PET-OMAD-S (machine-learned potential) gives the point defect Cs_Rb in cubic Rb2KCoH6 (Fm-3m, No. 225) (substitution level 1/8) a substitution energy of 0.01 eV.
DFT-PBEsol predicts that Nb substituting for Ga in chalcopyrite AgGaS2 (I-42d) (1 in 8) has a substitution energy of 1.02 eV.
DFT-r2SCAN predicts that the point defect Al_Zn (site 2 of 2) in hexagonal CdZn2S3 (P6_3mc, No. 186) (substitution level 1/16) has a substitution energy of 1.00 eV.
MACE-MPA-0 (machine-learned potential) gives the point defect Re_Al in tetragonal RuAl2 (I4/mmm, No. 139) (substitution level 1/18) a substitution energy of 1.99 eV.
DFT-r2SCAN gives the point defect Si_Ge in Cu2Sb-type manganese aluminum germanide (P4/nmm, No. 129) (substitution level 1/8) (remark: doubtful) a substitution energy of -0.20 eV.
DFT-PBEsol gives the point defect In_Sn in tetragonal Ta5VSn2 (P-4m2, No. 115) (substitution level 1/8) a substitution energy of 0.82 eV.
DFT-PBEsol gives the point defect Au_Mg in rock-salt magnesium oxide (substitution level 1/16) a substitution energy of 7.85 eV.
PET-OMat-S (machine-learned potential) predicts that the point defect Pd_Si in C40 chromium disilicide (P6_222, No. 180) (substitution level 1/18) has a substitution energy of 0.73 eV.
MS-B86bl predicts that the point defect Sn_Ge in hexagonal Y5Ge3 (P6_3/mcm, No. 193) (substitution level 1/12) (remark: doubtful: it includes the strain energy of another functional's geometry) has a substitution energy of 0.24 eV.
SevenNet-l3i5 (machine-learned potential) gives the point defect Ba_La in rhombohedral LaRuCo2 (R3m, No. 160) (substitution level 1/8) a substitution energy of 1.50 eV.
AM05 gives Ni substituting for Fe in LaFeSn3 (I4mm) (1 in 5) (remark: doubtful: it includes the strain energy of another functional's geometry) a substitution energy of -0.72 eV.
r2SCAN+SOC predicts that the point defect Hf_Sc in orthorhombic MgScRhIn3 (Pmma, No. 51) (substitution level 1/4) (remark: doubtful: it includes the strain energy of another functional's geometry) has a substitution energy of 1.23 eV.
PET-OMat-S (machine-learned potential) predicts that the point defect Se_S (site 3 of 3) in hexagonal MgLa3AlS7 (P6_3, No. 173) (substitution level 1/14) has a substitution energy of 0.40 eV.
DFT-PBEsol predicts that the point defect Ti_Al in A15 Mo3Al (Pm-3n, No. 223) (substitution level 1/8) has a substitution energy of 0.80 eV.
r2SCAN+D3(BJ)-ATM gives the point defect O_N (site 3 of 4) in rhombohedral Y3Sc3In2N8 (R-3m, No. 166) (substitution level 1/24) a substitution energy of -2.88 eV.
DFT-PBEsol gives the point defect Ge_Al in monoclinic La2FeAlO6 (C2/m, No. 12) (substitution level 1/4) (remark: not the ground state) a substitution energy of 3.54 eV.
PET-OMAD-S (machine-learned potential) predicts that Ti substituting for Sc in MgLaSc2Pd4 (R-3m) (1 in 8) has a substitution energy of 0.88 eV.
r2SCAN+rVV10 gives As substituting for Se (site 2 of 4) in TaWSe2Te2 (P3m1) (1 in 12) a substitution energy of 1.70 eV.
DFT-r2SCAN predicts that the point defect C_N (site 1 of 3) in triclinic HfTi5N5 (P-1, No. 2) (substitution level 1/15) (remark: doubtful: two programs disagree under PBEsol) has a substitution energy of 1.71 eV.
DFT-r2SCAN gives the point defect Br_Se in triclinic CdAl2S3Se (P1, No. 1) (substitution level 1/5) a substitution energy of 1.79 eV.
DFT (LDA) gives the point defect Ge_Si in orthorhombic ZrPdSi (Pnma, No. 62) (substitution level 1/8) (remark: doubtful: it includes the strain energy of another functional's geometry) a substitution energy of 0.30 eV.
DFT-r2SCAN gives As substituting for P in TaRhP (Pnma) (1 in 8) a substitution energy of 0.99 eV.
DFT-PBEsol predicts that S substituting for O (next to 2 Al and 2 Ga) in CuGa3Al2O8 (Imm2) (1 in 16) has a substitution energy of 3.47 eV.
DFT-r2SCAN gives the point defect Hf_Zr in tetragonal ScZrPd6 (P4/mmm, No. 123) (substitution level 1/4) a substitution energy of -0.17 eV.